DFT results

Crystal & System & Functional & Remark & ΔEB(O 1s) with respect to the pristine-film O average [eV] \\
\hline
low-density a-InGaZnO₄ (ρ = 5.24 g/cm³) & O atom (neighbours Zn at 1.85 Å (which has 3 O), Ga at 1.90 Å (5 O), Ga at 1.95 Å (4 O); 3.53 Å from the defect) at an O vacancy (charge 0; the missing O was bonded to 1 In, 1 Ga and 1 Zn; nearest metals Ga at 1.5 Å, In at 1.9 Å, Zn at 3.0 Å, Zn at 3.4 Å and Zn at 3.7 Å) & HSE06 ΔSCF on r²SCAN geometries & not checked against measurements; a learned potential made the glass & 0.57 \\